Computed values

ordered Ga0.25Al0.75P0.5As0.5 [Cmm2] by SCAN+rVV10 -> calculated band gap 1.52 eV
ordered La2Si1.5Ge0.5O7 [Pm], same cell size and shape as Y4Si3GeO14 by hybrid DFT (HSE06) -> calculated band gap 6.40 eV
Ta4CN3 [P2/m] by DFT (PBEsol) -> calculated band gap 0.00 eV
BaLaNO [R3m] by SCAN+rVV10 -> calculated band gap 1.18 eV
tantalum cobalt germanide (TaCoGe) [P4/nmm], +0.75% [001] uniaxial strain by DFT-LDA -> calculated band gap 0.00 eV
B5As2Sb3 [Imm2] by DFT-LDA -> calculated band gap 0.69 eV
LaZnIn2 intermetallic [P4/mmm] by HISS -> calculated band gap 0.00 eV
K2PbZrTe4 [P2/m] by hybrid DFT (HSE06) -> calculated band gap 0.76 eV
ordered Rb0.75K0.25H [Cmmm] by AM05 -> calculated band gap 2.83 eV
ordered AlAs0.2Sb0.8 [Imm2], at 2 GPa by DD-r2SCANH -> calculated band gap 1.59 eV
As4Se3 [R-3m] by PBEsol+D3(BJ) -> calculated band gap 0.00 eV
TaRh intermetallic [Pnma] by r2SCAN+SOC -> calculated band gap 0.00 eV [observed: TaRh (phase not stated): band gap = 0 eV (a metal, no gap)]